Within rev-vdW-DF2, HCO on the (110) surface of molybdenum precovered with 8.9 chlorine atoms per nm² (1.12 nm² cell) is found to have a shortest C–Mo bond length between adsorbate and surface of 2.14 Å, a shortest O–Mo bond length between adsorbate and surface of 2.06 Å, a length of the C–H bond in the adsorbed state of 1.10 Å and a length of the C–O bond in the adsorbed state of 1.41 Å.